compound  space group  case  method  result
hexagonal AgNiO₂  P6₃/mmc, no. 194  (0001) facet, terminated by half a plane of Ag, with O beneath  DFT (r2SCAN)  shift of the outer Ag atoms toward the vacuum, relative to the slab midplane -0.35 Å
BiHP₄O₁₂  P-1, no. 2  (010) facet, terminated by H (out of HO), with O, O, P, O (out of HO) and PO beneath  DFT (r2SCAN)  height of occupied surface states above the valence-band maximum (VBM) 0.26 eV; unoccupied surface-state position below the conduction band edge 0.59 eV; half the trace of the surface stress tensor (tensile positive) 0.7 N/m